Calculated properties

| Compound | Space group | Method | Remark | Result |
|---|---|---|---|---|
| Cd6S5Se | P3m1 | DFT (PBEsol) | doubtful | εs 10.3 |
| Li2NbSe2 | Fmm2 | rev-vdW-DF2 | - | volume per atom 20.9 Å^3/atom |